DFT results

Q: What does r2SCAN on HSE06 geometries give for a complex of carbon substituting for boron and aluminum substituting for boron in hexagonal BN (at the measured lattice, charge 0, spin 1/2, about C1 symmetry, nucleus: B with 3 N at 1.42 to 1.48 Å, 2.49 Å from the atom with the most spin)?
A: The e²qQ/h for ¹¹B is 3.36 MHz and the Voronoi atomic spin population ρ is 0.057 electrons.